According to DFT-r2SCAN, TlAgCd2O4 (P4/mmm) has a total magnetic moment per atom of 0.00 μB/atom.

At the DFT-r2SCAN level, Hf<sub>3</sub>MgMo (Pm-3m, #221) shows a total magnetic moment per atom of 0.13 μB/atom.

At the r²SCAN+rVV10 level, CoSO<sub>3</sub>·5H<sub>2</sub>O (P1, #1) (remark: the magnetic order is undecided) shows a total magnetic moment per atom of 0.15 μB/atom.

According to r²SCAN+rVV10, AuBO<sub>4</sub>Sn (P-1, #2) has a total magnetic moment per atom of 0.00 μB/atom.

According to DFT-r2SCAN, Al<sub>2</sub>N<sub>4</sub>W (P6<sub>3</sub>/mmc, #194) has a total magnetic moment per atom of 0.00 μB/atom.

According to DFT-r2SCAN, PbSi<sub>3</sub>Tl<sub>5</sub> (C2/c, #15) has a total magnetic moment per atom of 0.00 μB/atom.

At the DFT-HSE06 level, In<sub>2</sub>MgNa<sub>4</sub>S<sub>8</sub>Ti (C2/m, #12) shows a total magnetic moment per atom of 0.00 μB/atom.

At the r²SCAN+U level, CuFeNbO<sub>6</sub> (P2<sub>1</sub>, #4) shows a total magnetic moment per atom of 0.00 μB/atom.